Simulation summary

compound & symmetry & system & functional & avg. NN distance rNN [Å] & out-of-plane distance between the outermost atoms [Å] & lattice constant a [Å] & lattice parameter b [Å] \\
\hline
Ge2SeTe & P21/m & sheet, 1 layer & r2SCAN+rVV10 & 2.602 & 2.988 & 4.030 & 8.829 \\